Calculated properties

Within DFT-HSE06, Bi2Sn2S5 (P-3m1, trigonal) is found to have a theoretical electronic band gap of 0.73 eV.